Computed values

cubic elemental antimony (Fm-3m); PBEsol+D3; calculated Eg 0.00 eV [measured: Sb (amorphous): band gap 0.1 eV]
cubic ordered Si0.875Ge0.125 (P-43m), +2.4% isotropic strain within the (001) plane; GLLB-SC; calculated Eg 0.44 eV